one Ni atom on free-standing monolayer 1H-MoS2 with two S vacancies, one in each face and as close as they can be, at 2% biaxial tension
functional: RPBE on r²SCAN+rVV10 geometries
remark: the same calculation in r2SCAN+rVV10 missed its lab check
binding energy at the global-minimum site with respect to the free atom, positive if bound: 3.52 eV
most favorable site energy, adatom on the perfect sheet as reference: -0.79 eV

one Zn atom on free-standing monolayer 1H-WS2 with two S vacancies, one in each face and as close as they can be
functional: rev-vdW-DF2 on r²SCAN+rVV10 geometries
remark: the same calculation in r2SCAN+rVV10 missed its lab check
binding energy at the global-minimum site with respect to the free atom, positive if bound: 0.20 eV
transition-state energy for penetration relative to the free atom: 3.70 eV
most favorable site energy, adatom on the perfect sheet as reference: -0.06 eV
transition-state energy of through-layer migration, adatom on the pristine layer as reference: 3.84 eV

lone aluminum adatom on suspended monolayer 1H-TaS2 with one oxygen dopant replacing an S atom of the upper face
functional: r²SCAN+rVV10 on rev-vdW-DF2 geometries
remark: this method missed its lab check; noisy, as this method makes the sheet falsely magnetic
binding energy at the global-minimum site with respect to the free atom, positive if bound: 3.64 eV
transition-state energy for penetration relative to the free atom: -0.78 eV
most favorable site energy, adatom on the perfect sheet as reference: -0.25 eV
transition-state energy of through-layer migration, adatom on the pristine layer as reference: 2.62 eV

one Zn atom on free-standing pristine monolayer 1H-MoSe2
functional: HSE06+rVV10 on r²SCAN+rVV10 geometries
remark: the same calculation in r2SCAN+rVV10 missed its lab check
binding energy at the global-minimum site with respect to the free atom, positive if bound: 0.23 eV
transition-state energy for penetration relative to the free atom: 3.06 eV

Al (Fm-3m), Ti-H pair (Ti on Al's site and interstitial H), 108-site supercell
functional: RPBE on rescaled r²SCAN geometries
remark: not checked against measurements; takes r2SCAN's k-mesh correction, which is too large for this functional
binding energy of the lowest-energy configuration found (positive = attractive): 0.245 eV

single Li atom on Te-deficient freestanding monolayer 1H-MoTe2, one Te atom removed from the top surface
functional: rev-vdW-DF2 on r²SCAN+rVV10 geometries
remark: the same calculation in r2SCAN+rVV10 missed its lab check
binding energy at the global-minimum site with respect to the free atom, positive if bound: 2.39 eV
transition-state energy for penetration relative to the free atom: 0.13 eV
most favorable site energy, adatom on the perfect sheet as reference: -1.06 eV
transition-state energy of through-layer migration, adatom on the pristine layer as reference: 1.46 eV

single Fe atom on S-deficient freestanding monolayer 1H-WS2, one S atom removed from the top surface
functional: rev-vdW-DF2 on r²SCAN+rVV10 geometries
remark: the same calculation in r2SCAN+rVV10 missed its lab check
binding energy at the global-minimum site with respect to the free atom, positive if bound: 3.67 eV
transition-state energy for penetration relative to the free atom: 0.11 eV
most favorable site energy, adatom on the perfect sheet as reference: -1.72 eV
transition-state energy of through-layer migration, adatom on the pristine layer as reference: 2.06 eV

CuAl2 (I4/mcm), C-C pair (interstitial C), θ phase structure, 96-site supercell, 3.21 Å apart, sharing 2 host neighbours, each C beside 5 Al
functional: RPBE on rescaled r²SCAN geometries
remark: not checked against measurements
Eb (positive if bound): 0.402 eV

one Fe atom on free-standing monolayer 1T-HfSe2 with two Se vacancies, one in each face and as close as they can be
functional: rev-vdW-DF2 on r²SCAN+rVV10 geometries
remark: the same calculation in r2SCAN+rVV10 missed its lab check; the empty opening is metastable
binding energy at the global-minimum site with respect to the free atom, positive if bound: 4.21 eV
transition-state energy for penetration relative to the free atom: -3.32 eV
most favorable site energy, adatom on the perfect sheet as reference: -0.54 eV
transition-state energy of through-layer migration, adatom on the pristine layer as reference: 0.35 eV

single cesium adatom on suspended monolayer WSe2 (1H polytype) without defects
functional: rev-vdW-DF2 on r²SCAN+rVV10 geometries
remark: the same calculation in r2SCAN+rVV10 missed its lab check
binding energy at the global-minimum site with respect to the free atom, positive if bound: 1.12 eV
transition-state energy for penetration relative to the free atom: 9.98 eV

single Sr atom on freestanding pristine monolayer 1T-TiS2
functional: HSE06+rVV10 on r²SCAN+rVV10 geometries
remark: the same calculation in r2SCAN+rVV10 missed its lab check
binding energy at the global-minimum site with respect to the free atom, positive if bound: 4.42 eV
transition-state energy for penetration relative to the free atom: 0.50 eV

Au adatom on free-standing 1H-MoSe2 monolayer with a MoSe_6 vacancy, one Mo removed with all six nearest Se
functional: rev-vdW-DF2 on r²SCAN+rVV10 geometries
remark: the same calculation in r2SCAN+rVV10 missed its lab check; the empty opening is metastable
binding energy at the global-minimum site with respect to the free atom, positive if bound: 4.98 eV
most favorable site energy, adatom on the perfect sheet as reference: -4.04 eV

Ag adatom on a free-standing 1T-TiS2 monolayer with a nearest-neighbour S divacancy across the layer, one vacancy in the top and one in the bottom face
functional: r²SCAN+rVV10
remark: this method missed its lab check; the empty opening is metastable
binding energy at the global-minimum site with respect to the free atom, positive if bound: 2.45 eV
transition-state energy for penetration relative to the free atom: -1.25 eV
E_f at the lowest-energy site (μ_Ag = bulk Ag): 0.71 eV
energy relative to bulk Ag at the transition state for passing through: 1.91 eV
most favorable site energy, adatom on the perfect sheet as reference: -0.29 eV
transition-state energy of through-layer migration, adatom on the pristine layer as reference: 0.91 eV

individual Ir atom on free-standing graphene with a pore-6 defect (six atoms of one ring removed) and 6 O substitutionals on the rim sites
functional: r²SCAN+rVV10
remark: this method missed its lab check; a lower state that displaces an atom of the sheet isn't counted
binding energy at the global-minimum site with respect to the free atom, positive if bound: 2.15 eV
E_f at the lowest-energy site (μ_Ir = bulk Ir): 5.43 eV
most favorable site energy, adatom on the perfect sheet as reference: -0.96 eV

single Cs atom on a pristine graphene monolayer without a substrate
functional: RPBE on r²SCAN+rVV10 geometries
remark: the same calculation in r2SCAN+rVV10 missed its lab check
binding energy at the global-minimum site with respect to the free atom, positive if bound: 1.10 eV
transition-state energy for penetration relative to the free atom: 17.00 eV

Co/1H-MoSe2 free-standing monolayer with a four-Se vacancy cluster made of two adjacent empty columns (one Co atom)
functional: rev-vdW-DF2 on r²SCAN+rVV10 geometries
remark: the same calculation in r2SCAN+rVV10 missed its lab check
binding energy at the global-minimum site with respect to the free atom, positive if bound: 4.69 eV
transition-state energy for penetration relative to the free atom: -3.06 eV
most favorable site energy, adatom on the perfect sheet as reference: -2.36 eV
transition-state energy of through-layer migration, adatom on the pristine layer as reference: -0.73 eV